formula & functional & result \\
\hline
Ga for Ge in plane 4 (site 4, with 2 Ge and 2 Si as neighbours) at a contact of amorphous Ti0.50(Si,Ge)0.50 on Si0.5Ge0.5, sample 1 & r2SCAN (VASP, unrelaxed, k points: 4) & segregation energy from the bulk -0.37 eV; shift of the electron barrier 0.796 eV \\
Sb_Ge substitutional defect with 1 Ti, 1 Ge and 3 Si nearest neighbors at site 4 in plane 3 of Si$_{0.5}$Ge$_{0.5}$/a-Ti$_{0.33}$(Si,Ge)0.67 interface sample 4 & r2SCAN (VASP, relaxed, k points: 4, spin orbit: False) & segregation energy from the bulk -0.33 eV; shift of the electron barrier -0.350 eV; volume added by the dopant 6.03 Å³ \\
silicon contacted by amorphous Ti$_{0.50}$Si$_{0.50}$ (wide sample 6) with As in place of Si at site 6 of plane 4 (4 neighboring Si atoms) & HSE06 (our DFT code, unrelaxed) & segregation energy from the bulk -0.47 eV; shift of the electron barrier -0.465 eV \\
substitutional gallium impurity at the a-Ni$_{0.50}$(Si,Ge)0.50-on-Si$_{0.5}$Ge$_{0.5}$ contact (sample 1, atomic plane 2, Si site 2, first shell of 2 Ge and 2 Si) & r2SCAN (our DFT code, on VASP's structure, k points: 4) & segregation energy from the bulk -0.35 eV; shift of the electron barrier 0.234 eV \\
B dopant occupying void site 3, surrounded by 3 Ti, 4 Ge and 1 Si atoms, in the film of amorphous-Ti$_{0.50}$(Si,Ge)0.50-on-Si$_{0.5}$Ge$_{0.5}$ contact sample 16 & HSE06 with spin–orbit coupling & segregation energy from the bulk -0.24 eV; shift of the electron barrier 0.04 eV \\
B for Si in plane 1 (site 3, with 4 Ti and 2 Si as neighbours) at a contact of amorphous Ti0.50Si0.50 on Si, sample 14 & r2SCAN (VASP, unrelaxed, k points: 2) & segregation energy from the bulk -0.16 eV; shift of the electron barrier 0.05 eV \\
P for Si in plane 1 (site 6, with 4 Ti and 3 Si as neighbours) at a contact of amorphous Ti0.50Si0.50 on Si, wide sample 4 & HSE06 with spin–orbit coupling & segregation energy from the bulk -0.95 eV; shift of the electron barrier 0.006 eV \\
P for Ge in the film (site 3, with 5 Ti and 2 Ge as neighbours) at a contact of amorphous Ti0.50(Si,Ge)0.50 on Si0.5Ge0.5, sample 3 & HSE06 with spin–orbit coupling & segregation energy from the bulk -1.85 eV; shift of the electron barrier 0.169 eV \\
substitutional arsenic impurity at the a-Ti$_{0.50}$(Si,Ge)0.50-on-Si$_{0.5}$Ge$_{0.5}$ contact (sample 7, atomic plane 3, Si site 1, first shell of 3 Ge and 1 Si) & HSE06 with spin–orbit coupling & segregation energy from the bulk -0.68 eV; shift of the electron barrier -0.959 eV \\
substitutional carbon impurity at the a-Ti$_{0.50}$(Si,Ge)0.50-on-Si$_{0.5}$Ge$_{0.5}$ contact (sample 17, atomic plane 2, Si site 1, first shell of 2 Ge and 2 Si) & r2SCAN (VASP, relaxed, cells: 4, k points: 1) & segregation energy from the bulk -0.35 eV; shift of the electron barrier 0.043 eV; volume added by the dopant -16.0 Å³ \\
aluminum impurity occupying germanium site 4 in plane 3, surrounded by 3 Ge and 1 Si, at an amorphous Ti$_{0.62}$(Si,Ge)0.38 contact on Si$_{0.5}$Ge$_{0.5}$ (sample 2) & r2SCAN (our DFT code, on VASP's structure) & segregation energy from the bulk -0.48 eV; shift of the electron barrier 0.463 eV \\
Sb-doped a-Ti$_{0.50}$Ge$_{0.50}$/Ge contact (sample 2, dopant on Ge site 1 in plane 3, with 4 Ge neighbors) & r2SCAN (VASP, unrelaxed) & segregation energy from the bulk -0.41 eV; shift of the electron barrier -0.512 eV \\